Computed values

| Compound | Space group | Case | Method | Remark | Result |
|---|---|---|---|---|---|
| AgCdInSe3 | Cm | In antisite on the Cd site | HSE06 | - | (+1/0) charge transition level above the VBM 0.73 eV; (+1/0) charge transition level below the CBM 0.01 eV |
| C | - | Ag migration by the interstitial mechanism, diamond-cubic, charge +1 | r2SCAN | - | Em (3D) 4.23 eV |
| β-gallium(III) oxide | - | N_i diffusion, +3 charge state | HSE06 | - | E_mig along [0 1 0] 0.65 eV |
| PdTe2O5 | C2/c | (110) surface plane, top layer Te (out of TeO2), then O, 2 O (out of TeO2) and Te | r2SCAN+rVV10 | - | outward shift δz of outer Te atoms with respect to mid-slab -0.21 angstrom |
| SrMnCuGe2 | I-4m2 | (001) surface plane, top layer half a plane of Sr, then Ge | r2SCAN | - | γ_surf 1.06 J/m2 |
| triclinic CaSi2O5 | - | O vacancy, 2i site, fractional coordinates 0.07, 0.2, 0.39, growth regime where this defect forms most readily | r2SCAN with HSE06 band edges | - | defect formation energy E^f for a mid-gap Fermi level 1.23 eV |
| SnB2O3F2 | P31m | F antisite on the O site | DD-RSH-CAM | further charges may be stable | (+1/-1) charge transition level above the VBM 5.39 eV; (+1/-1) charge transition level below the CBM 1.78 eV |
| α-quartz silicon dioxide | P3221 | pair made of a Zr substitutional on Si and a C substitutional on Si | PBE0 | - | binding energy Eb ((C_Si-Zr_Si)^• from C_Si^• + Zr_Si^×, isolated defects minus complex) 1.02 eV; binding energy Eb ((C_Si-Zr_Si)^× from C_Si^× + Zr_Si^×, isolated defects minus complex) 0.66 eV; binding energy Eb ((C_Si-Zr_Si)′ from C_Si^× + Zr_Si′, isolated defects minus complex) 1.74 eV |
| CuBSeS | Cc | neutral Cu vacancy, under copper-rich conditions | r2SCAN | - | E_f 0.04 eV |
| Ca5MgIn6 | Immm | (100) surface, ending in Ca5MgIn6 over Ca5MgIn6 | r2SCAN | - | γ_surf 0.66 J/m2 |
| Ni2V2O7 (nickel pyrovanadate) | P21/c | neutral O vacancy, lattice site 4e, (x, y, z) = (0.32, 0.63, 0.65), at the O-rich chemical potential | r2SCAN+U | - | change in total magnetic moment 2 μ_B |
| HoHg | Pm-3m | (111) surface, ending in Ho over Hg | r2SCAN | - | vacuum work function 2.73 eV |